Zn2Sn2P3As in C2 was studied in DFT-LDA, where its E_f equals -0.18 eV/atom.
GaInZnSe4 in I-4 was studied in DD-RSH-CAM, where its computed minimum direct band gap equals 2.269 eV.
Within r2SCAN+rVV10, Ni3PtO6 in R3 ((0001) in-plane biaxial strain of +2%) is found to have a magnetic moment per atom of 0.00 μB/atom.
Within HSE, NbTaZrSi6 in P2 is found to have a DOS near EF (about ±0.2 eV) of 0.181 states/eV per atom.
Pt2TiS2Se4 in P3m1 ((0001) in-plane biaxial strain of -1.5%) was studied in r2SCAN+D3(BJ), where its volume equals 20.6 Å³/atom.
Within r2SCAN+rVV10, Ga2CaAs2O7 in R32 is found to have an E_f of -2.02 eV/atom.
Within r²SCAN, AuBa2As in Fm-3m is found to have an E_f of -1.15 eV/atom.
BiLi2Rb4Sb in Amm2 (-3% uniaxial deformation along [001]) was studied in GGA-PBEsol, where its computed minimum direct band gap equals 0.733 eV.
Within r²SCAN, RbCsGeCl4 in I4mm (-1% uniaxial deformation along [110]) is found to have an E_strained − E_unstrained of 0.263 meV/atom and a uniaxial stress (+ tensile, − compressive) of -0.259 GPa.
SnSrBr6 in Fm-3m was studied in SevenNet-0 (machine-learned potential), where its E_f equals -1.26 eV/atom.
Within r2SCAN+SOC, ScZnAg2 in P4mm is found to have an E_f of -0.18 eV/atom.
Within HSE, Co2NiAl3 in P4/mmm is found to have a minimum optical phonon frequency ω_min at the Γ point (imaginary modes negative) of 152.8 cm-1.
In2Pt2Ba in I4/mmm was studied in HSE, where its volume equals 24.4 Å³/atom.
Within EAM (force field), Al2NiPtTi2 in P-6m2 (remark: without LO-TO splitting) is found to have an ω_max(Γ) of 319 cm-1.
Within GFN1-xTB (tight binding), B3N2P in P3m1 is found to have a K0 of 267 GPa.
Within r²SCAN, cubic CsO4Cl in F-43m is found to have a minimum optical phonon frequency ω_min at the Γ point (imaginary modes negative) of 58.54 cm-1.